A (11-20)-oriented surface of trigonal PtSTe (P3m1) (9.6 Å thick) was studied in RPBE (remark: doubtful), where its density of states within about 0.2 eV of the Fermi level equals 0.317 states/eV per atom. Within PBE, a (10-10)-oriented surface of C14 Laves phase ZrRe2 (4.6 Å thick) is found to have a density of states within about 0.2 eV of the Fermi level of 1.714 states/eV per atom. Within r²SCAN+SOC, HfTiB2 (Pmn21) is found to have a density of states within about 0.2 eV of the Fermi level of 0.449 states/eV per atom. Within AM05, a (11-20)-oriented film of PtCu (~10 Å slab cut parallel to {110} of the cubic parent structure, with Ag occupying the outermost Cu sites) is found to have a density of states within about 0.2 eV of the Fermi level of 0.539 states/eV per atom.